Simulation summary

According to HSE06 on r²SCAN+rVV10 geometries, Ti_Hf at the 180° domain wall on (010) in polar orthorhombic HfO2 (space group Pca2_1) (locally Pbca boundary, tetragonal motif reversed, polar layers not offset, defect with charge 0 at (0, 0, 0) in the paraelectric parent cell, 53 Å² of boundary per defect, boundary motion via O ions crossing the metal-atom plane) (remark: not checked against measurements) has a barrier to the wall stepping through the defect in the more favorable direction of 0.814 eV, a domain-wall step barrier through the defect, harder direction of 0.820 eV, an overall DW propagation barrier across the defect site (easier direction) of 0.985 eV, an overall energy barrier for the domain wall to pass the defect, harder direction of 0.986 eV and a domain-wall propagation barrier in the absence of the defect, at equal wall area of 0.930 eV.

According to r²SCAN on r²SCAN+rVV10 geometries, a vacant O site at the 180° domain wall lying in the (100) plane of the polar o-phase (Pca2₁) of HfO2 (tetragonal order retained and polar layers in registry across the DW, defect charge 0, site (0.25, 0.75, 0.25) of the nonpolar reference cell, O site coordination 3, 1 defect/51 Å² of DW, DW propagation by intra-tetrahedral O displacement) (remark: not checked against measurements; the fixed cell favours places midway through a step; depends on the cell's width) has a barrier to the wall stepping through the defect in the more favorable direction of 0.104 eV, a domain-wall step barrier through the defect, harder direction of 0.106 eV, an overall DW propagation barrier across the defect site (easier direction) of 0.430 eV and an overall energy barrier for the domain wall to pass the defect, harder direction of 0.448 eV.

According to HSE06 on r²SCAN+rVV10 geometries, wurtzite AlN, 180° DW, (10-10) wall plane, V_N at the wall (zigzag-type IDB*, defect charge state +3, defect coverage of one per 185 Å² of wall, planar wall displacement) (remark: not checked against measurements; the path didn't fully converge; uncorrected for its images' field, which can attract the wall) has a barrier to the wall stepping through the defect in the more favorable direction of 4.143 eV, a domain-wall step barrier through the defect, harder direction of 5.173 eV, an overall DW propagation barrier across the defect site (easier direction) of 6.458 eV and an overall energy barrier for the domain wall to pass the defect, harder direction of 6.463 eV.

At the r²SCAN on r²SCAN+rVV10 geometries level, Mg_Hf at the 180° domain wall on (010) in polar orthorhombic HfO2 (space group Pca2_1) (locally Pbca boundary, tetragonal motif reversed, polar layers not offset, defect with charge -2 at (0, 0, 0) in the paraelectric parent cell, 53 Å² of boundary per defect, boundary motion via O ions crossing the metal-atom plane) (remark: not checked against measurements; uncorrected for its images' field, which can attract the wall) shows a barrier to the wall stepping through the defect in the more favorable direction of 1.000 eV, a domain-wall step barrier through the defect, harder direction of 1.052 eV, an overall DW propagation barrier across the defect site (easier direction) of 1.017 eV and an overall energy barrier for the domain wall to pass the defect, harder direction of 1.052 eV.

According to r²SCAN on r²SCAN+rVV10 geometries, Er in place of Al at the 180° domain wall on (10-10) in wurtzite AlN (the zigzag inversion boundary IDB*, charge 0, one defect per 93 Å² of wall, wall moving held flat) (remark: not checked against measurements) has a barrier to the wall stepping through the defect in the more favorable direction of 3.262 eV, a domain-wall step barrier through the defect, harder direction of 3.374 eV, an overall DW propagation barrier across the defect site (easier direction) of 3.349 eV, an overall energy barrier for the domain wall to pass the defect, harder direction of 3.380 eV and a domain-wall propagation barrier in the absence of the defect, at equal wall area of 3.110 eV.

According to LDA on r²SCAN+rVV10 geometries, N_O at the 180° domain wall on (010) in polar orthorhombic ZrO2 (space group Pca2_1) (sign-flipped tetragonal distortion, zero polar-layer shift, Pbca-like at the wall, q = -1, defect at x = 0.25, y = 0.25, z = 0.25 of the nonpolar parent cell, 4-fold O site, areal density 1/(54 Å²) on the wall, wall migration with oxygen passing through the plane of cations) (remark: not checked against measurements; uncorrected for its images' field, which can attract the wall) has a barrier to the wall stepping through the defect in the more favorable direction of 0.700 eV, a domain-wall step barrier through the defect, harder direction of 0.713 eV, an overall DW propagation barrier across the defect site (easier direction) of 0.768 eV and an overall energy barrier for the domain wall to pass the defect, harder direction of 0.773 eV.

According to PBEsol on r²SCAN+rVV10 geometries, Ga_Al substitutional defect at the 180° DW on (10-10) in wz-AlN (zigzag-type IDB*, defect charge state 0, defect coverage of one per 93 Å² of wall, planar wall displacement) (remark: not checked against measurements) has a barrier to the wall stepping through the defect in the more favorable direction of 2.922 eV, a domain-wall step barrier through the defect, harder direction of 2.942 eV, an overall DW propagation barrier across the defect site (easier direction) of 2.983 eV, an overall energy barrier for the domain wall to pass the defect, harder direction of 2.984 eV and a domain-wall propagation barrier in the absence of the defect, at equal wall area of 2.868 eV.

At the LDA on r²SCAN+rVV10 geometries level, Zr_Hf at the 180° domain wall on (010) in polar orthorhombic Hf0.5Zr0.5O2 (space group Pca2_1) (wall propagation with O ions staying in their original cation tetrahedra, tetragonal pattern conserved, in-register polar layers, layer-by-layer cation alternation along the c axis, defect in charge state 0 at (0, 0, 0) of the nonpolar parent phase's cell, 1 defect per 53 Å² of domain wall) (remark: not checked against measurements) shows a barrier to the wall stepping through the defect in the more favorable direction of 0.052 eV, a domain-wall step barrier through the defect, harder direction of 0.084 eV, an overall DW propagation barrier across the defect site (easier direction) of 0.102 eV, an overall energy barrier for the domain wall to pass the defect, harder direction of 0.108 eV and a domain-wall propagation barrier in the absence of the defect, at equal wall area of 0.080 eV.